Computed values

tetragonal Sn4CuAg3La2 in P-4m2, No. 115, V(Sn)[0] (site 3 of 3), pure-element reservoirs, 30-atom supercell by r2SCAN meta-GGA (remark: doubtful: it includes the strain energy of another functional's geometry) -> defect formation energy 1.05 eV
Sc4Cu3Ag3 in Amm2 by r2SCAN meta-GGA -> mean distance from Cu to its 14 nearest neighbours 3.007 Å
triclinic ordered K0.5Na0.5Ta0.5Nb0.5S3 in P1, No. 1 by r2SCAN meta-GGA -> shear modulus (Hill average) 15.19 GPa, Young's modulus (Hill average) 39.69 GPa, highest zone-centre vibration of the computed cell 467.1 cm⁻¹, Poisson's ratio (Hill average) 0.306, longitudinal speed of sound in a polycrystal 3.803 km/s, transverse speed of sound in a polycrystal 2.010 km/s
tetragonal AgPdSrSi2 in I-4m2, No. 119, (100) face, 6.5 Å thick film by r²SCAN+rVV10 -> theoretical band gap 0.00 eV